Q: What does r2SCAN+U ΔSCF give for BaSiO3 [P212121]?
A: The ΔE_Stokes(Eu²⁺) is 1.12 eV and the E_CBM − E(Eu²⁺ 5d) is 0.75 eV.

Q: What does a learned potential, on slabs that it relaxed and DFT didn't give for Hg2Zr5N4 [R-3m]?
A: The area-weighted surface energy of the Wulff shape (MLIP-relaxed slabs, no DFT relaxation) is 1.58 J/m2, the Wulff area fraction of the main facet family from slabs relaxed with a machine-learning potential but not with DFT is 36 %, the equilibrium morphology flatness from MLFF-optimised slabs without DFT re-optimisation is 1.57, the elongation of the equilibrium crystal shape from slabs relaxed with a machine-learned potential rather than DFT is 1 and the sphericity Ψ of the Wulff construction from slabs optimized with a machine-learned interatomic potential and not with DFT is 0.86.